Calculations on BaAg3As2 [C2/m, #12] with r2SCAN (remark: metallic, and in good metals electrons carry most of the heat) yield a bulk over shear modulus of 2.54, a longitudinal sound speed of 3.59 km/s, a transverse sound speed of 1.82 km/s, a mean sound speed of 2.04 km/s, a Debye temperature of 215 K and a minimum lattice thermal conductivity of 0.50 W/(m K). Calculations on YPd7 [Fm-3m, #225] with r2SCAN yield an elastic constant (C11) of 189 GPa, an elastic constant (C12) of 142 GPa and an elastic constant (C44) of 76.9 GPa.